Calculated properties

formula; space group; case; theory; remark; surface formation energy [J/m²]
GdBrCl (01-18) surface; R3m; -; r2SCAN+rVV10; may be polar; 0.48
Fe3NbO6 (21-1) surface; Cc; -; r2SCAN; may be polar; 0.79
CoBe3O (100) surface; P-4m2; spin polarisation off; PBEsol; perhaps lowered by a distortion; 2.38
Sr3BiMnFeTa2O12 (310) surface; Cc; -; r2SCAN; -; 1.03
Mn4Rh3Pt (101) surface; I4/mmm; -; r2SCAN; -; 1.96
La2MoO6 (0001) surface; P-3c1; -; r2SCAN; -; 0.48
Zr2TiMo4CrN3; P4/mmm; (001) surface; r2SCAN; -; 1.69
Ba4TaV3O12 (112) surface; Immm; -; r2SCAN; -; 0.91
CrTcOF5; P2/c; (11-1) surface; r2SCAN+U; may be polar; 1.03
ReTc3; Pm-3n; (221) surface; PBEsol; -; 3.20
Mn3Ni24Ge5 (100) surface; Pm-3m; -; r2SCAN; -; 2.17
La13Gd3O23 (0001) surface; P3m1; -; r2SCAN; -; 0.75